DFT results

Formula & Space group & Case & Functional & Remark & Result & observed \\
\hline
ordered Ge0.5Si0.5O2 & P2_1, monoclinic & (001) surface plane, 14.1-Å-thick slab & DFT (PBE) & - & electron affinity (EA) 5.12 eV & - \\
ordered Hf0.75Zr0.25SSe & P3m1, trigonal & - & r2SCAN+rVV10 & doubtful: it includes the strain energy of another functional's geometry & ΔHf -1.71 eV/atom & - \\
dhcp Cu & - & (0001) surface plane, 10.4-Å-thick slab & DFT (PBE) & doubtful: it includes the strain energy of another functional's geometry & surface energy per unit area 1.28 J/m2 & Cu (fcc, Fm-3m): mean surface energy 1.7 J/m² \\
ordered Hf0.5Zr0.5O2 & P2_1/c, monoclinic & (001) surface plane, 10.8-Å-thick slab & DFT (PBE) & - & electron affinity (EA) 2.94 eV & - \\